Calculated properties

Compound  Space group  Case  Method  Remark  Result
YTlSeTe  P-6m2  -  r²SCAN+rVV10  -  cell volume per atom 31.2 Å^3/atom
Ni9GeSb2  P4/mmm  -  PBEsol+DMFT  -  largest screened d-shell local moment in the paramagnetic phase 0.087 Bohr magnetons; highest instantaneous on-site magnetic moment of the d electrons 1.014 Bohr magnetons
Mg<sub>2</sub>STe  I-42d  (110) surface, 10.7 Å thick  hybrid DFT (HSE06)  -  average nearest-neighbour interatomic distance 2.497 Å; slab thickness between the outermost nuclei 9.053 Å; shortest interatomic distance 2.352 Å
WIr<sub>2</sub>Co  Ama2  -  DFT (PBEsol)  -  magnetic moment 0.05 Bohr magnetons per atom
MnCoPt<sub>4</sub>Ni<sub>8</sub>  P-1  -  DFT (r2SCAN)  -  cell volume per atom 12.4 Å^3/atom
WMnFeAl  F-43m  (110) surface, 4.1 Å thick  hybrid DFT (HSE06)  -  magnetic moment 1.02 Bohr magnetons per atom
UPd2Si2  Fmmm  Co substituting for Pd, 1 in 12  DFT (PBEsol)  -  D(E) averaged from about 0.4 eV below to about 0.4 eV above E<sub>F</sub> 1.492 states/eV per atom; spin polarization ratio near the Fermi energy -0.35 %; total magnetic moment per cell 0.814 Bohr magnetons; largest on-site spin moment 1.850 Bohr magnetons
Rh<sub>3</sub>Pb  Fmmm  -  hybrid DFT (HSE06)  -  calculated VBM–CBM gap 0.00 eV
YRhGa  Pnma  neutral Rh-site vacancy, 24-atom supercell  hybrid DFT (HSE06)  -  D(E) averaged from about 0.4 eV below to about 0.4 eV above E<sub>F</sub> 0.448 states/eV per atom
Cu2GeTe3  Cm  B substituting for Ge, 1 in 5  hybrid DFT (HSE06)  doubtful: it includes the strain energy of another functional's geometry  substitutional energy 1.19 eV
Pt<sub>7</sub>AlGe<sub>2</sub>  I4/mmm  (100) surface, 4.0 Å thick  r²SCAN+D3(BJ)-ATM  -  surface energy γ 1.96 J/m²
Co<sub>4</sub>InSe<sub>8</sub>  I-4m2  -  rev-vdW-DF2  -  D(E) averaged from about 0.4 eV below to about 0.4 eV above E<sub>F</sub> 0.650 states/eV per atom